Task: estimate the GGA-PBEsol result for the V_Ni (q = 0) defect (site 1 of 3) in MnFe₂CoNi₈ in P4/mmm (48-atom host supercell, chemical potentials taken from the elemental phases).
Answer: E_form 2.1 eV

Task: estimate the HSE06 hybrid DFT result for a neutral Al vacancy in a sheet of AlGeTe3 (40-atom cell, from the pure elements) (remark: doubtful: it includes the strain energy of another functional's geometry).
Answer: E_form 4.0 eV